First-principles data

compound, space group, case, functional, remark, total magnetic moment per cell [Bohr magnetons], highest spin moment of any atom [Bohr magnetons]
FrLiPo, P4/nmm, "Pt incorporated on the Li sublattice (PtLi), 1/8 substitution", r2SCAN+rVV10, -, 1, 0.465
silver carbonate (Ag2CO3), P21/m, "Ni incorporated on the C sublattice (NiC), 1/6 substitution", r2SCAN+rVV10, "doubtful: the moment doesn't fit the electron count, so bands are partly filled on this k-mesh", 3.254, 1.872